Simulation summary

| Crystal | System | Method | Remark | Result |
|---|---|---|---|---|
| corundum (aluminum(III) oxide) | substitutional Ce on the Al site | r2SCAN with HSE06 band edges | less sure for a partly filled d or f shell; the host's gap may be too narrow; not checked against measurements | ε(+/0) − E_v 4.24 eV; E_c − ε(+/0) 3.87 eV |
| polar o-ZrO2 co-doped on the cation sublattice with Al (3.12%) and Ta (3.12%) | fully relaxed (zero stress), one Zr30AlTaO64 SQS realization, single ferroelectric domain, Voigt axes 1 ∥ long lattice vector and 3 ∥ P counted from fluorite | PBEsol | not checked against measurements | elastic modulus C44 79 GPa; elastic modulus C55 79 GPa; elastic modulus C66 114 GPa |